PBEsol ΔSCF on r2SCAN+rVV10 geometries run on hydroxylated monoclinic ZrO₂(1̄11) surface (4.5 bridging OH/nm²), surface Zr atom (bonded to 6 O, and to O of the adsorbate; 1.5 Å below the adsorbate-free surface's top heavy atom) beside intact adsorbed acetic acid, surface coverage 0.75 nm⁻² (remark: its lab check passed, but had no case like this; at best metastable, as a reacted form is lower; a bond of the surface opens; less sure for a transition metal in a compound) finished: core-level Zr 3d5/2 binding-energy shift (relative to the substrate's own line) = 0.11 eV